With DFT (r2SCAN), we obtain for the O 1s core level of γ-tantalum oxynitride (reference: IrO2, in space group 136) a binding energy relative to the valence band maximum of 528.68 eV, a chemical shift of the core level of -1.32 eV, a core-level shift in the initial-state approximation of -2.52 eV and a final-state screening contribution to the chemical shift of 1.20 eV.